{"formula": "atomic Zn adsorbed on Rh(111)", "xc": "detailed balance with unit sticking on r2SCAN+rVV10//rev-vdW-DF2", "remark": "the same calculation in rev-vdW-DF2 missed its lab check on binding energies; the slab's lower magnetic state isn't used", "log10 of the desorption rate constant in s⁻¹ at 200 °C": -8.3, "log10 of the desorption rate constant in s⁻¹ at 300 °C": -4.5, "log10 of the desorption rate constant in s⁻¹ at 400 °C": -1.8}
{"formula": "CH3Cl* on Ir(111)", "xc": "detailed balance with unit sticking on optB88-vdW//rev-vdW-DF2", "remark": "the same calculation in rev-vdW-DF2 missed its lab check on binding energies", "log10 of the desorption rate constant in s⁻¹ at 200 °C": 9.6, "log10 of the desorption rate constant in s⁻¹ at 300 °C": 10.5, "log10 of the desorption rate constant in s⁻¹ at 400 °C": 11.1}
{"formula": "Al(C2H5)3 on the Al/Rh-terminated (110) surface of RhAl", "xc": "detailed balance with unit sticking on rev-vdW-DF2", "remark": "this method missed its lab check on binding energies", "log10 of the desorption rate constant in s⁻¹ at 200 °C": 1.0, "log10 of the desorption rate constant in s⁻¹ at 300 °C": 4.1, "log10 of the desorption rate constant in s⁻¹ at 400 °C": 6.3}
{"formula": "MoO2 adsorbed on Si-terminated tetragonal MoSi2(112)", "xc": "detailed balance with unit sticking on RPBE//rev-vdW-DF2", "remark": "the same calculation in rev-vdW-DF2 missed its lab check on binding energies", "log10 of the desorption rate constant in s⁻¹ at 200 °C": -33.9, "log10 of the desorption rate constant in s⁻¹ at 300 °C": -24.8, "log10 of the desorption rate constant in s⁻¹ at 400 °C": -18.4}
{"formula": "Zn(N(CH3)2)(C2H5) adsorbed on Mo(110)", "xc": "detailed balance with unit sticking on RPBE//rev-vdW-DF2", "remark": "the same calculation in rev-vdW-DF2 missed its lab check on binding energies", "log10 of the desorption rate constant in s⁻¹ at 200 °C": 3.4, "log10 of the desorption rate constant in s⁻¹ at 300 °C": 5.8, "log10 of the desorption rate constant in s⁻¹ at 400 °C": 7.5}
{"formula": "AlF3* on W(110)", "xc": "detailed balance with unit sticking on RPBE//rev-vdW-DF2", "remark": "the same calculation in rev-vdW-DF2 missed its lab check on binding energies", "log10 of the desorption rate constant in s⁻¹ at 200 °C": 3.3, "log10 of the desorption rate constant in s⁻¹ at 300 °C": 5.6, "log10 of the desorption rate constant in s⁻¹ at 400 °C": 7.1}
{"formula": "cyclo[CH2CH2CH2CH2CH2] adsorbed on Ru(0001)", "xc": "detailed balance with unit sticking on optB88-vdW//rev-vdW-DF2", "remark": "the same calculation in rev-vdW-DF2 missed its lab check on binding energies", "log10 of the desorption rate constant in s⁻¹ at 200 °C": 8.8, "log10 of the desorption rate constant in s⁻¹ at 300 °C": 10.0, "log10 of the desorption rate constant in s⁻¹ at 400 °C": 10.9}
{"formula": "Cu(hfac)(cod) adsorbed on Cu(111)", "case": "cod: 1,5-cyclooctadiene, hfac: hexafluoroacetylacetonate", "xc": "detailed balance with unit sticking on r2SCAN+rVV10//rev-vdW-DF2", "remark": "the same calculation in rev-vdW-DF2 missed its lab check on binding energies; some starts fell apart, so it may be short-lived", "log10 of the desorption rate constant in s⁻¹ at 200 °C": 3.2, "log10 of the desorption rate constant in s⁻¹ at 300 °C": 5.7, "log10 of the desorption rate constant in s⁻¹ at 400 °C": 7.5}
{"formula": "CHCCHO adsorbed on Co(0001)", "xc": "detailed balance with unit sticking on rev-vdW-DF2", "remark": "this method missed its lab check on binding energies", "log10 of the desorption rate constant in s⁻¹ at 200 °C": -17.0, "log10 of the desorption rate constant in s⁻¹ at 300 °C": -10.7, "log10 of the desorption rate constant in s⁻¹ at 400 °C": -6.4}
{"formula": "TaCl3(ads) on Al3Ta(110) with Al termination", "xc": "detailed balance with unit sticking on optB88-vdW//rev-vdW-DF2", "remark": "the same calculation in rev-vdW-DF2 missed its lab check on binding energies", "log10 of the desorption rate constant in s⁻¹ at 200 °C": -24.0, "log10 of the desorption rate constant in s⁻¹ at 300 °C": -16.9, "log10 of the desorption rate constant in s⁻¹ at 400 °C": -12.0}
{"formula": "Ti(N(CH3)2)3Cp adsorbed on N/Ti-terminated TiN(100)", "xc": "detailed balance with unit sticking on r2SCAN+rVV10//rev-vdW-DF2", "remark": "the same calculation in rev-vdW-DF2 missed its lab check on binding energies", "log10 of the desorption rate constant in s⁻¹ at 200 °C": 7.9, "log10 of the desorption rate constant in s⁻¹ at 300 °C": 9.8, "log10 of the desorption rate constant in s⁻¹ at 400 °C": 11.1}
{"formula": "PF3 adsorbate on Ni-terminated δ-Ni2Si(100) (lattice axes b < a < c)", "xc": "detailed balance with unit sticking on rev-vdW-DF2", "remark": "this method missed its lab check on binding energies", "log10 of the desorption rate constant in s⁻¹ at 200 °C": 0.0, "log10 of the desorption rate constant in s⁻¹ at 300 °C": 2.8, "log10 of the desorption rate constant in s⁻¹ at 400 °C": 4.7}
{"formula": "Al(hfac)I2 adsorbed on Al-terminated θ-CuAl2(001)", "case": "hfac: hexafluoroacetylacetonate", "xc": "detailed balance with unit sticking on r2SCAN+rVV10//rev-vdW-DF2", "remark": "the same calculation in rev-vdW-DF2 missed its lab check on binding energies; an adsorbate has partly split; some starts fell apart, so it may be short-lived", "log10 of the desorption rate constant in s⁻¹ at 200 °C": -13.6, "log10 of the desorption rate constant in s⁻¹ at 300 °C": -7.9, "log10 of the desorption rate constant in s⁻¹ at 400 °C": -3.9}
{"formula": "Si2H6 adsorbed on Si-terminated C54-TiSi2(111)", "xc": "detailed balance with unit sticking on optB88-vdW//rev-vdW-DF2", "remark": "the same calculation in rev-vdW-DF2 missed its lab check on binding energies; some starts fell apart, so it may be short-lived", "log10 of the desorption rate constant in s⁻¹ at 200 °C": 10.7, "log10 of the desorption rate constant in s⁻¹ at 300 °C": 11.6, "log10 of the desorption rate constant in s⁻¹ at 400 °C": 12.2}
{"formula": "C2H4 adsorbed on Si/Ti-terminated Ti5Si3(0001)", "xc": "detailed balance with unit sticking on optB88-vdW//rev-vdW-DF2", "remark": "the same calculation in rev-vdW-DF2 missed its lab check on binding energies; the program warned about an electronic state", "log10 of the desorption rate constant in s⁻¹ at 200 °C": -2.7, "log10 of the desorption rate constant in s⁻¹ at 300 °C": 0.7, "log10 of the desorption rate constant in s⁻¹ at 400 °C": 3.1}
{"formula": "cyclo[CH2CH2CH2CHCH] adsorbed on Si-terminated HfSi(210) (axes b < c < a)", "xc": "detailed balance with unit sticking on rev-vdW-DF2", "remark": "this method missed its lab check on binding energies", "log10 of the desorption rate constant in s⁻¹ at 200 °C": 7.3, "log10 of the desorption rate constant in s⁻¹ at 300 °C": 8.9, "log10 of the desorption rate constant in s⁻¹ at 400 °C": 10.0}